* CuFe<sub>4</sub>Hf (space group F-43m): r²SCAN number of electrons in occupied 5d states per Hf atom 3.3, centroid of the occupied Hf 5d PDOS (E<sub>F</sub> = 0) -2.53 eV, number of electrons in occupied 3d states per Fe atom 6.8, centroid of the occupied Fe 3d PDOS (E<sub>F</sub> = 0) -2.54 eV, number of electrons in occupied 3d states per Cu atom 9.7, centroid of the occupied Cu 3d PDOS (E<sub>F</sub> = 0) -3.07 eV
* LaNbO3(TeO3) (space group P-1): r²SCAN number of electrons in occupied 5d states per La atom 1.1, occupied La 5d band center relative to the valence band maximum -3.00 eV, number of electrons in occupied 4f states per La atom 0.2, occupied La 4f band center relative to the valence band maximum -2.05 eV, number of electrons in occupied 4d states per Nb atom 2.6, occupied Nb 4d band center relative to the valence band maximum -3.31 eV
* CaScAsO (space group Pmma): r²SCAN number of electrons in occupied 3d states per Sc atom 1.5, occupied Sc 3d band center relative to the valence band maximum -3.40 eV, number of electrons in occupied 4s states per As atom 1.7, occupied As 4s band center relative to the valence band maximum -10.29 eV, number of electrons in occupied 4p states per As atom 4.5, occupied As 4p band center relative to the valence band maximum -2.10 eV
* K4NpO5 (space group P-1): r²SCAN+U number of electrons in occupied 2p states per O atom 4.8, occupied O 2p band center relative to the valence band maximum -1.49 eV
* Au<sub>3</sub>Pd<sub>12</sub>Sb (space group P4/mmm): r²SCAN number of electrons in occupied 4d states per Pd atom 9.3, centroid of the occupied Pd 4d PDOS (E<sub>F</sub> = 0) -2.39 eV, number of electrons in occupied 5d states per Au atom 9.7, centroid of the occupied Au 5d PDOS (E<sub>F</sub> = 0) -3.97 eV, number of electrons in occupied 5s states per Sb atom 1.6, centroid of the occupied Sb 5s PDOS (E<sub>F</sub> = 0) -10.15 eV
* CsPb2CrBr8 (space group P-1): r²SCAN+U+rVV10 number of electrons in occupied 5p states per Cs atom 6.0, occupied Cs 5p band center relative to the valence band maximum -6.80 eV, number of electrons in occupied 6s states per Pb atom 2.0, occupied Pb 6s band center relative to the valence band maximum -6.43 eV, number of electrons in occupied 6p states per Pb atom 1.4, number of electrons in occupied 3d states per Cr atom 4.5
* AlEu (space group Pmmn): r²SCAN number of electrons in occupied 5d states per Eu atom 1.6, centroid of the occupied Eu 5d PDOS (E<sub>F</sub> = 0) -1.73 eV, number of electrons in occupied 4f states per Eu atom 6.8, centroid of the occupied Eu 4f PDOS (E<sub>F</sub> = 0) -0.43 eV, number of electrons in occupied 3p states per Al atom 2.1, centroid of the occupied Al 3p PDOS (E<sub>F</sub> = 0) -2.12 eV
* RhY<sub>6</sub>Te<sub>2</sub> (space group Pnma): r²SCAN+rVV10 number of electrons in occupied 5p states per Te atom 4.5, centroid of the occupied Te 5p PDOS (E<sub>F</sub> = 0) -4.16 eV
* URb<sub>2</sub>Cl<sub>6</sub> (space group P2<sub>1</sub>/c): r²SCAN+U number of electrons in occupied 4p states per Rb atom 6.0, occupied Rb 4p band center relative to the valence band maximum -9.78 eV, number of electrons in occupied 6d states per U atom 2.2, number of electrons in occupied 5f states per U atom 2.8, occupied U 5f band center relative to the valence band maximum -0.79 eV, number of electrons in occupied 3p states per Cl atom 5.4
* AgGeSbO<sub>5</sub> (space group C2/c): r²SCAN number of electrons in occupied 5s states per Sb atom 0.7, occupied Sb 5s band center relative to the valence band maximum -9.84 eV, number of electrons in occupied 5p states per Sb atom 1.1, occupied Sb 5p band center relative to the valence band maximum -6.41 eV, number of electrons in occupied 2p states per O atom 5.1, occupied O 2p band center relative to the valence band maximum -3.93 eV
* AgCa<sub>2</sub>BaF<sub>8</sub> (space group P-1): r²SCAN number of electrons in occupied 4d states per Ag atom 9.3, occupied Ag 4d band center relative to the valence band maximum -2.14 eV, number of electrons in occupied 5p states per Ba atom 5.9, occupied Ba 5p band center relative to the valence band maximum -9.20 eV, number of electrons in occupied 2p states per F atom 5.8, occupied F 2p band center relative to the valence band maximum -2.33 eV
* GaRhRuHf (space group F-43m): r²SCAN number of electrons in occupied 4s states per Ga atom 1.1, centroid of the occupied Ga 4s PDOS (E<sub>F</sub> = 0) -7.61 eV, number of electrons in occupied 4p states per Ga atom 2.2, centroid of the occupied Ga 4p PDOS (E<sub>F</sub> = 0) -3.98 eV
* AmBi<sub>3</sub>S<sub>6</sub> (space group P2<sub>1</sub>/m): r²SCAN+rVV10 number of electrons in occupied 3p states per S atom 4.6, centroid of the occupied S 3p PDOS (E<sub>F</sub> = 0) -2.51 eV
* Pd<sub>4</sub>AgTe<sub>8</sub> (space group F-43m): r²SCAN+rVV10 number of electrons in occupied 5p states per Te atom 4.2, centroid of the occupied Te 5p PDOS (E<sub>F</sub> = 0) -3.28 eV
* Ca5Cu4 (space group P21/c): r²SCAN number of electrons in occupied 3d states per Cu atom 9.9, centroid of the occupied Cu 3d PDOS (E<sub>F</sub> = 0) -2.96 eV
* La2NiPt3Zn4 (space group P-4m2): r²SCAN number of electrons in occupied 5d states per Pt atom 9.2, centroid of the occupied Pt 5d PDOS (E<sub>F</sub> = 0) -3.44 eV, number of electrons in occupied 3d states per Zn atom 10, centroid of the occupied Zn 3d PDOS (E<sub>F</sub> = 0) -7.39 eV